Simulation summary

Formula	Symmetry	Functional	Net moment [μB/atom]
orthorhombic C1 Ti1 V2	Cmcm	r2SCAN meta-GGA	0.00